Calculated properties

compound & space group & case & functional & remark & result \\
\hline
germanium & - & (S_Ge–C_Ge) defect complex, at the experimental lattice parameters, charge state 0, C_3v symmetry & PBEsol & - & mean bond length d_C–Ge from the defect C to its 3 nearest Ge atoms (64-atom host supercell, 1×1×1 k-mesh) 1.947 angstrom; mean bond length d_S–Ge from the defect S to its 3 nearest Ge atoms (64-atom host supercell, 1×1×1 k-mesh) 2.408 angstrom \\
wurtzite ZnO & P63mc & Tc on Zn's site, charge +2, spin 1/2, about Cs symmetry, nucleus: Zn with 4 O at 1.92 to 2.10 Å, 3.04 Å from the atom with the most spin, mean of 2 alike & HSE06 & the ground state is unsure; the isotropic part lacks core polarization & ⁶⁷Zn HFC tensor eigenvalue of least magnitude 3.51 MHz; ⁶⁷Zn HFC tensor eigenvalue of intermediate magnitude 3.57 MHz; zinc-67 hyperfine interaction along the principal axis of strongest coupling 4.28 MHz \\
aluminum nitride & - & (Zr_Al–S_N) defect complex, charge +1, spin 1/2, about Cs symmetry, nucleus: Al with 3 N at 1.85 to 1.86 Å and 1 S at 2.20 Å, 3.83 Å from the atom with the most spin & HSE06 & the isotropic part lacks core polarization & ²⁷Al isotropic hyperfine coupling constant 31.3 MHz; ²⁷Al anisotropic hyperfine constant b (A∥ = a + 2b) 2.81 MHz \\
bixbyite yttrium oxide & - & (V_O–Hf_Y) defect complex, charge 0, spin 1/2, on the Y site with 6 O at a mean 2.28 Å, about C1 symmetry, nucleus: O with 4 Y at 2.24 to 2.31 Å, 4.46 Å from the atom with the most spin & HSE06 & - & atomic p spin population ρp (PAW sphere) 0.007 electrons \\
amorphous Ga2O3 & - & O atom (bonded to 3 Ga; 3.78 Å from the defect) at an O vacancy (charge 0; the missing O was bonded to 3 Ga; nearest metals Ga at 1.4 Å, Ga at 1.5 Å, Ga at 2.3 Å, Ga at 3.3 Å and Ga at 3.3 Å) & r2SCAN & such values missed their lab check; a learned potential made the glass & C_Q (e²qQ/h) of ¹⁷O 4.60 MHz; electric-field-gradient (EFG) asymmetry η 0.53 \\
SiBrI2* → SiBrI* + I* on the Si-terminated Mo5Si3(110) surface & - & - & harmonic transition-state theory on RPBE//rev-vdW-DF2 & the saddle is mainly another motion than the bond's breaking; further bonds break past the saddle & log10 of the rate constant of the forward reaction in s⁻¹ at 200 °C 11.4; log10 of the rate constant of the forward reaction in s⁻¹ at 300 °C 11.7; log10 of the rate constant of the forward reaction in s⁻¹ at 400 °C 11.8; common logarithm of the rate constant of the back reaction in s⁻¹ per site, at 300 °C and unit coverages -0.1 \\
the reaction SiHCl3* → SiCl3* + H* on Si-terminated tetragonal WSi2(112) precovered with 14.5 Si per nm² & - & 1.24 nm² cell & rev-vdW-DF2 & this method missed its lab check on clean surfaces' barriers; the search may have missed a lower arrangement of the layer & TS energy vs. gas-phase reactant 0.04 eV; coverage-induced shift of the transition-state energy from its clean-surface value, both relative to the gas phase -0.02 eV \\
gallium nitride & - & (V_N–P_N) defect complex, μ_tot(q = +2) = 1 μB, μ_tot(q = +1) = 0 μB & HSE06 + one-dimensional multiphonon theory & one charge is never the lowest (negative U); such values missed their lab check badly, and real capture can be far faster & direct nonradiative multiphonon hole capture cross section at T = 300 K, initial charge state +1 1.5e-17 cm²; direct nonradiative multiphonon hole capture cross section at T = 150 K, initial charge state +1 2.3e-18 cm²; direct nonradiative multiphonon hole capture cross section at T = 450 K, initial charge state +1 3.4e-17 cm²; nonradiative hole capture coefficient at 300 K, direct multiphonon emission, for a centre initially in charge state +1 1.5e-10 cm³/s; apparent activation energy Eσ for hole capture at charge +1, from the cross-section near 300 K 0.06 eV \\
alpha-alumina & - & (Zn_Al–Ca_Al) defect complex, lowest formation energy configuration for each q & r2SCAN & the pair may not be bound; its two charges lie on unlike sites or axes; not checked against measurements & transition level ε(-/2-) measured from the VBM 1.42 eV; dε(-1/-2)/dP, referenced to the VBM 19 meV/GPa; pressure coefficient of the depth of the (-1/-2) charge transition level below the conduction band edge 30 meV/GPa \\
Ti(CH3)Cl3* + Si* → Ti(CH3)Cl2* + SiCl* on the Si/Ti-terminated Ti5Si3(0001) surface & - & - & optB88-vdW//rev-vdW-DF2 & this method puts whole depositions too far uphill; the program warned about an electronic state & reaction energy with each species adsorbed separately -0.37 eV \\
SiH3Cl* → SiH2Cl* + H* step on Si-terminated TaSi2(10-12) at a CH3O precoverage of 7.9 nm⁻² & - & cell cross-section 1.53 nm^2 & harmonic transition-state theory on RPBE//rev-vdW-DF2 & the surface itself rearranges; an adsorbed state may be short-lived; it may split as it lands; the layer has a lower arrangement that the search missed; the saddle has no imaginary mode on a rigid slab; the search may have missed a lower arrangement of the layer; may include a further rebuilding of the surface; the saddle is mainly another motion than the bond's breaking; the reactant is unbound in this method, so this means little & log10 of the rate constant of the forward reaction in s⁻¹ at 200 °C 11.1; log10 of the rate constant of the forward reaction in s⁻¹ at 300 °C 11.4; log10 of the rate constant of the forward reaction in s⁻¹ at 400 °C 11.6 \\
4H-silicon carbide & - & (Si_C–F_C) defect complex, 4H polytype, charge -1, on the C site with 4 Si at 1.89 Å, atom: F with 1 Si at 1.60 Å, part of the defect & PBEsol ΔSCF on r²SCAN geometries & such values missed their lab check, which had only other elements & F 1s core-level shift with respect to F_C in the +1 charge state -1.86 eV \\
titanium disilicide & Cmcm & Rh solute, Δμi ≤ 0 and vacancy E_f ≥ 0 as the only bounds on the rich limits, no limits from other compounds & optB86b-vdW on r²SCAN geometries & not checked against measurements & Ti-rich equilibrium activation enthalpy of interstitial diffusion, with its most stable site as the zero of energy 5.07 eV; Si-rich equilibrium activation enthalpy of interstitial diffusion, with its most stable site as the zero of energy 4.22 eV \\
Si(110):H (1 H per top Si) & - & etch step (*Si)(*SiH)2Si• + C2F6(g) → (*Si)(*SiH)2SiF + CF3(CF2)(g) (the dangling bond taking F from C2F6), supercell cross-section 1.25 nm² & transition-state theory on HSE06-D3(BJ)//r²SCAN+rVV10 & this method missed its lab check on barriers; semilocal DFT tends to lower or remove radicals' barriers & log10 of the rate of passage through the TS in s⁻¹ per free site from the gas-phase reactant at 1 Torr and 25 °C -18.4; log10 of the rate of passage through the TS in s⁻¹ per free site from the gas-phase reactant at 1 Torr and 250 °C -9.5; log10 of the rate of passage through the TS in s⁻¹ per free site from the gas-phase reactant at 1 Torr and 600 °C -4.5; log₁₀ of the surface reaction rate constant k (s⁻¹) from the adsorbed state at 25 °C -9.3; log₁₀ of the surface reaction rate constant k (s⁻¹) from the adsorbed state at 250 °C 0.2 \\
a-In-Ga-O (cation ratio In:Ga = 3:1) & - & In atom (bonded to 5 O; to 6 O without the defect; 2.55 Å from the defect) at an O vacancy holding one H (charge +1; as H on metal; the missing O was bonded to 2 In and 2 Ga; nearest metals Ga at 1.9 Å, In at 2.3 Å, Ga at 2.4 Å, In at 2.5 Å and Ga at 3.4 Å) & HSE06 on r²SCAN geometries & such values missed their lab check, which had only other elements; a learned potential made the glass; the structure isn't a minimum in HSE06; includes a lasting rearrangement of the glass & ¹¹⁵In C_Q -254 MHz \\
gaseous Hf(vinyl)(OMe)3 & - & name: trimethoxo(vinyl)hafnium & binary-encounter-Bethe (BEB) theory on G0W0 levels//ωB97X-D3(BJ) & not checked against measurements & maximum total ionisation cross section by electron impact 24.9 Å²; peak position of the electron-impact ionization cross section 78 eV \\
decomposition of chemisorbed or physisorbed CH2N(CH2)CH2CH2N to surface-bound CH2N(CH)CH2CH2N and H on Co/Si-terminated CoSi2(110) & - & - & harmonic transition-state theory on rev-vdW-DF2 & this method missed its lab check on barriers & log10 of the rate constant of the forward reaction in s⁻¹ at 200 °C 7.9; log10 of the rate constant of the forward reaction in s⁻¹ at 300 °C 8.9; log10 of the rate constant of the forward reaction in s⁻¹ at 400 °C 9.6; common logarithm of the rate constant of the back reaction in s⁻¹ per site, at 300 °C and unit coverages 9.1 \\
C diffusion along the Σ11 (113)[1-10] symmetric tilt grain boundary in bcc Mo & - & - & r2SCAN & this method missed its lab check & energy change on segregation from the lowest-energy site in bulk Mo (negative if energetically favourable) -3.07 eV \\
amorphous In-Ga-Zn oxide (In:Ga:Zn = 2:3:1) & - & O atom (bonded to 3 Ga; 2.97 Å from the defect) at an O vacancy (charge 0; the missing O was bonded to 2 In and 2 Ga; nearest metals Ga at 1.6 Å, In at 2.0 Å, In at 2.2 Å, Ga at 2.2 Å and Zn at 3.5 Å) & HSE06 on r²SCAN geometries & such values missed their lab check; a learned potential made the glass & C_Q (e²qQ/h) of ¹⁷O 4.75 MHz \\
SiH3/RhSi(011) (MnP-type, b < a < c setting, Si-terminated) with 20.2 Rh/nm² preadsorbed & - & cell cross-section 1.58 nm^2 & r²SCAN+rVV10//rev-vdW-DF2 & the same calculation in rev-vdW-DF2 missed its lab check on clean surfaces & formation energy referenced to gas-phase SiH4 and H2 -2.96 eV \\
a-HfO2 (6.7 OH/nm²) & - & band of the bend of OH bonded to two Hf (the 4th highest in wavenumber of 4 such; one mode per cell) at the reacting site after the step O-H* + MoO2Cl2 → O-MoO2Cl* + HCl, supercell cross-section 1.2 nm² & rev-vdW-DF2 & such values missed their lab check in r2SCAN+rVV10; one small patch, and a learned potential made the glass; the product may have lower forms & harmonic frequency ω 593 cm⁻¹ \\
a-InGaZnO4 (cooling rate 270 K/ps) & - & In atom (neighbours O at 2.12, 2.17, 2.38, 2.42 and 2.47 Å; nearest metal Ga at 3.01 Å; 2.26 Å from the defect) with the most spin in its sphere at an O vacancy holding one H (charge 0; as H on metal; the missing O was bonded to 2 In, 1 Ga and 1 Zn; nearest metals In at 2.1 Å, Zn at 2.2 Å, In at 2.3 Å, Ga at 3.2 Å and Ga at 3.4 Å) & HSE06 on r²SCAN geometries & not checked against measurements; a learned potential made the glass; it may ionize in a larger cell; this method's Ga and In couplings were 30 to 70% too small in two measured radicals; the isotropic part lacks core polarization; this form is never the stable one in HSE06 & ¹¹⁵In isotropic hyperfine coupling constant 7361 MHz; principal value of A(¹¹⁵In) with the smallest magnitude 7290 MHz; principal value of A(¹¹⁵In) with the second-largest magnitude 7296 MHz; strongest principal hyperfine coupling to the indium-115 nucleus 7497 MHz \\
amorphous multicomponent oxide with In, Ga and Zn cations in a mole ratio of 2:1:3 & - & In atom (bonded to 5 O; 2.47 Å from the defect) at an O vacancy with two H 3.6 and 3.9 Å away (charge +2; as one H on metal and a hydroxyl; the missing O was bonded to 1 In and 3 Zn; the metals nearest to the vacant site are Zn at 1.7 Å, Zn at 2.2 Å, Zn at 2.2 Å, In at 2.5 Å and Zn at 3.0 Å) & r2SCAN & such values missed their lab check, which had only other elements; a learned potential made the glass & ¹¹⁵In C_Q 389 MHz; electric-field-gradient (EFG) asymmetry η 0.14 \\
gaseous PdMe2(PMe3) & - & name: dimethyl(trimethylphosphine)palladium & binary-encounter-Bethe (BEB) theory on G0W0 levels//ωB97X-D3(BJ) & not checked against measurements & total ionisation cross section σ_ion for 50 eV electrons 27.6 Å²; total ionisation cross section σ_ion for 70 eV electrons 28.7 Å²; total ionisation cross section σ_ion for 100 eV electrons 27.6 Å²; total ionisation cross section σ_ion for 200 eV electrons 21.7 Å²; total ionisation cross section σ_ion for 500 eV electrons 12.7 Å²; total ionisation cross section σ_ion for 1000 eV electrons 7.66 Å² \\